crystal & space group & functional & remark & result \\
\hline
SiC₂N₄(111) (Pn3̄m) with a Fe₃C(110) (Pnma) overlayer & - & r²SCAN+rVV10 & this method failed a lab check: work of separation & work of separation 0.82 J/m² \\
tetragonal Al3 Au1 Rh2 & #123 & DFT (r2SCAN) & - & field gradient Vzz (Au) 6.15 ×10²¹ V/m²; field gradient's asymmetry (Au) 0.00; quadrupole coupling size (Au) 81.4 MHz; highest NQR line (Au) 40.7 MHz \\